crystal, space group, case, functional, N(E) within ~0.2 eV of EF [states/eV per atom]
HfTaCN(112̄0) slab, "P3m1, No. 156", 4.6 Å film, EV93, 0.717
TiTe₂, "P6₃mc, No. 186", "freestanding sheet, 2 layers", LDA, 0.484